Calculated properties

1. Ba3Nb4O12 (#229), temperature: 300: Boltzmann equation in PBEsol PBEsol-BTE average phonon linewidth normalized by frequency at 300 K 1.66 %, ratio of off-diagonal to total phonon thermal conductivity at 300 K in a PBEsol BTE calculation 7.15 %
2. TiFeCoAl (F-43m), temperature: 300: Boltzmann equation in PBEsol PBEsol-BTE average phonon linewidth normalized by frequency at 300 K 0.20 %, ratio of off-diagonal to total phonon thermal conductivity at 300 K in a PBEsol BTE calculation 0.00 %
3. Ag2ZnSiTe4 (#121), temperature: 300: Boltzmann equation in PBEsol PBEsol-BTE average phonon linewidth normalized by frequency at 300 K 3.46 %, ratio of off-diagonal to total phonon thermal conductivity at 300 K in a PBEsol BTE calculation 5.97 %
4. V3Al2O (#213), temperature: 300: Boltzmann equation in PBEsol PBEsol-BTE average phonon linewidth normalized by frequency at 300 K 2.00 %, ratio of off-diagonal to total phonon thermal conductivity at 300 K in a PBEsol BTE calculation 13.00 %
5. imiterite (Ag2HgS2) (P21/c), temperature: 300: Boltzmann equation in PBEsol PBEsol-BTE average phonon linewidth normalized by frequency at 300 K 11.77 %
6. Ga4GeSb2Te (#121), temperature: 300: Boltzmann equation in PBEsol PBEsol-BTE average phonon linewidth normalized by frequency at 300 K 0.91 %, ratio of off-diagonal to total phonon thermal conductivity at 300 K in a PBEsol BTE calculation 0.90 %
7. Ag2ZnSnTe4 (#82), temperature: 300: Boltzmann equation in PBEsol PBEsol-BTE average phonon linewidth normalized by frequency at 300 K 3.37 %, ratio of off-diagonal to total phonon thermal conductivity at 300 K in a PBEsol BTE calculation 3.37 %
8. pyrochlore yttrium hafnate (#227), temperature: 300: Boltzmann equation in PBEsol PBEsol-BTE average phonon linewidth normalized by frequency at 300 K 21.55 %
9. Cs2MnTe2 (Ibam), temperature: 300: Boltzmann equation in PBEsol PBEsol-BTE average phonon linewidth normalized by frequency at 300 K 3.67 %, ratio of off-diagonal to total phonon thermal conductivity at 300 K in a PBEsol BTE calculation 12.86 %
10. CaScO(BO3) (#62), temperature: 300: Boltzmann equation in PBEsol PBEsol-BTE average phonon linewidth normalized by frequency at 300 K 8.66 %
11. zinc-blende mercury telluride, temperature: 300: Boltzmann equation in PBEsol PBEsol-BTE average phonon linewidth normalized by frequency at 300 K 3.89 %, ratio of off-diagonal to total phonon thermal conductivity at 300 K in a PBEsol BTE calculation 3.37 %
12. Ca5ZnO6 (C2/m), temperature: 300, grain: 20: Boltzmann equation in PBEsol PBEsol-BTE average phonon linewidth normalized by frequency at 300 K 22.38 %
13. spinel magnesium chromite, temperature: 300: Boltzmann equation in PBEsol PBEsol-BTE average phonon linewidth normalized by frequency at 300 K 0.63 %, ratio of off-diagonal to total phonon thermal conductivity at 300 K in a PBEsol BTE calculation 1.50 %
14. BaLaSmCuO5 (#65), temperature: 300: Boltzmann equation in PBEsol PBEsol-BTE average phonon linewidth normalized by frequency at 300 K 3.40 %, ratio of off-diagonal to total phonon thermal conductivity at 300 K in a PBEsol BTE calculation 16.94 %
15. Cr3BO6 (Pnma), temperature: 300: Boltzmann equation in PBEsol PBEsol-BTE average phonon linewidth normalized by frequency at 300 K 0.60 %, ratio of off-diagonal to total phonon thermal conductivity at 300 K in a PBEsol BTE calculation 1.55 %
16. 8H hexagonal perovskite Ba2CrTaO6, temperature: 300: Boltzmann equation in PBEsol PBEsol-BTE average phonon linewidth normalized by frequency at 300 K 1.39 %, ratio of off-diagonal to total phonon thermal conductivity at 300 K in a PBEsol BTE calculation 8.93 %